crystal & case & theory & remark & conductivity effective mass m*$_a$ (300 K) [m0] & transport effective mass in the c direction at 300 K [m0] \\
\hline
tetragonal perovskite lead titanate & p-type transport & PBEsol on HSE06 bands + spin-orbit coupling & - & 0.47 & 1.0 \\
tetragonal hafnium oxide & p-type transport & PBEsol on HSE06 bands + spin-orbit coupling & The mobility isn't shown to be converged with the carriers' mesh of wavevectors; Its two meshes differ by a factor of 1.5 or more, so the mobility and what follows from it may be far off; At their thermal speed the carriers would travel less than 0.5 nm between collisions, so transport in bands, which the calculation assumes, doesn't hold & 1.8 & 2.5 \\